Ti2Ni3Si (P63/mmc), (10-12) surface by DFT (r2SCAN) (remark: on (10−12), with the saddle 0.77 eV below the gas) => barrier to splitting gaseous H2O in r2SCAN 0.00 eV